Calculated properties

Na2LaIO6 in P21; DFT (PBE); magnetic moment: 0.00 μ_B/atom
KCu3Te3 in C2/m; r2SCAN+rVV10; magnetic moment: 0.00 μ_B/atom
NiBr2 in R-3m; r2SCAN+rVV10; magnetic moment: 0.00 μ_B/atom
AlFeAc<sub>2</sub>O<sub>6</sub> in Cmmm, No. 65; r2SCAN+U; magnetic moment: 0.00 μ_B/atom
ErPdSn2 in Cmcm; DFT (PBE) (remark: 4f moments left out); magnetic moment: 0.00 μ_B/atom
Ga<sub>2</sub>ZnTe<sub>4</sub> in I-42m, No. 121; r2SCAN+rVV10; magnetic moment: 0.00 μ_B/atom
Na<sub>2</sub>S in Amm2, No. 38; r2SCAN meta-GGA; magnetic moment: 0.00 μ_B/atom
TaVO4 in P21212; r2SCAN+rVV10; magnetic moment: 0.00 μ_B/atom
Ni<sub>4</sub>ZrP<sub>2</sub> in P4<sub>2</sub>/mnm, No. 136; r2SCAN meta-GGA; magnetic moment: 0.00 μ_B/atom
BiNa<sub>3</sub>O<sub>4</sub> in Pmn2<sub>1</sub>, No. 31; r2SCAN meta-GGA; magnetic moment: 0.00 μ_B/atom
MoCoAs<sub>2</sub>O<sub>6</sub> in I-42d, No. 122; r2SCAN+U; magnetic moment: 0.00 μ_B/atom
RuInSr<sub>2</sub>O<sub>6</sub> in P2<sub>1</sub>/c, No. 14; r2SCAN meta-GGA; magnetic moment: 0.00 μ_B/atom
rhodochrosite (manganous carbonate) in R-3c; DFT (PBE); magnetic moment: 0.00 μ_B/atom
PdNa<sub>2</sub>Se<sub>2</sub> in Cmc2<sub>1</sub>, No. 36; r2SCAN meta-GGA; magnetic moment: 0.00 μ_B/atom
Hf2Ga3 in Fdd2; r2SCAN meta-GGA; magnetic moment: 0.00 μ_B/atom
SbAsF<sub>6</sub> in R3m, No. 160; r2SCAN+D4; magnetic moment: 0.00 μ_B/atom